First-principles data

Q: What does r²SCAN+rVV10 give for the reaction RuO4 → RuO3* + O* at a full inhibitor layer of 3-hexyne (bound by hexyne → C6H9* + ½ H2; 2.7 per nm²) on clean Cu(111) surface (1.48 nm² cell) (remark: the inhibitors move aside, over an unknown barrier)?
A: The reacting Ru-O distance at the transition state is 2.53 Å, the reacting Ru-Cu distance at the transition state is 2.58 Å and the reacting O-Cu distance at the transition state is 1.92 Å.